{"formula": "4H-silicon carbide", "case": "silicon antisite on the carbon site neighboring a nitrogen dopant on a carbon site, 4H crystal, complex on hexagonal (h) and cubic (k) carbon sites, Q = 0, electron spin 1/2, roughly Cs geometry", "xc": "PBEsol on HSE06 geometries", "remark": "this charge is never the stable one", "net unpaired spin on all carbon atoms combined [electrons]": 0.27, "net unpaired spin on all nitrogen atoms combined [electrons]": 0.05, "net unpaired spin on all silicon atoms combined [electrons]": 0.67}
{"formula": "diamond (carbon)", "case": "substitutional molybdenum, q = +1, S = 1/2, approximately C_2v symmetry", "xc": "PBEsol on HSE06 geometries", "net unpaired spin on all carbon atoms combined [electrons]": 0.29, "net unpaired spin on all molybdenum atoms combined [electrons]": 0.71}
{"formula": "ferroelectric orthorhombic hafnium oxide", "case": "oxygen-site vacancy neighboring a carbon dopant on an oxygen site, +3 charge state, spin-1/2, at O sites with 3 and 4 Hf neighbors at average distances of 2.10 and 2.18 Å respectively, near-C1 symmetry", "xc": "r2SCAN on HSE06 geometries", "remark": "the electron may be partly the host's own", "net unpaired spin on all carbon atoms combined [electrons]": 0.65, "net unpaired spin on all hafnium atoms combined [electrons]": 0.11, "net unpaired spin on all oxygen atoms combined [electrons]": 0.23}